{"formula": "N5 Nb2 Ta3", "sg": "P-6m2", "case": "V_{N}⁰ center (next to 6 Nb), 40-site supercell", "xc": "HSE06 hybrid DFT", "electronic DOS in a window of about ±0.4 eV centered on the Fermi energy [states/eV per atom]": 0.143}
{"formula": "MgCu2-type CeNi2", "case": "Mn_{Ni} center, 1/16 substitution", "xc": "DFT (PBEsol)", "electronic DOS in a window of about ±0.4 eV centered on the Fermi energy [states/eV per atom]": 1.961}
{"formula": "Ir1 V3", "sg": "Fm-3m", "xc": "r²SCAN+SOC", "electronic DOS in a window of about ±0.4 eV centered on the Fermi energy [states/eV per atom]": 0.699}
{"formula": "Ba2 Bi1 Mg4 Sn3", "sg": "P-4m2", "case": "Bi_{Ba}⁰ center, 30-site supercell", "xc": "r2SCAN meta-GGA", "remark": "doubtful", "electronic DOS in a window of about ±0.4 eV centered on the Fermi energy [states/eV per atom]": 0.237}